First-principles data

Au₂SnZn₄ (P4₂/mnm)
functional: r²SCAN
distance between the nearest gold and zinc atoms: 2.61 Å
distance between the nearest gold and tin atoms: 3.02 Å

PdTiV (P4/nmm)
functional: r²SCAN
interband ε2 averaged over 800–2500 nm: 41